Crystal; Symmetry; Case; Theory; Surface energy σ [J/m²]
C15 TmIr2; -; (331) slab; r2SCAN; 2.20
Nb2SnB; P63/mmc; (10-10) surface; r2SCAN; 1.83
Cu3AlS4; P-43m; (331) slab; r2SCAN; 0.65
Ti3IrO; Cmcm; (110) slab; r2SCAN; 2.22